First-principles data

Task: estimate the HSE06+D3 result for PbH3Br (Cmc21, #36).
Answer: ρ 4.745 g cm⁻³, average nearest-neighbor distance 1.953 Å, lattice parameter a 7.830 Å, cell length b 5.892 Å, lattice constant c 8.803 Å and mean distance between the lead site and the 3 closest atoms 1.730 Å

Q: What does DFT (PBEsol) give for NpCuS2 (P21/c)?
A: The ρ is 8.651 g cm⁻³, the average nearest-neighbor distance is 2.372 Å, the lattice parameter a is 6.226 Å, the cell length b is 6.887 Å, the lattice constant c is 6.610 Å and the lattice parameter β (conventional cell) is 98.90 °.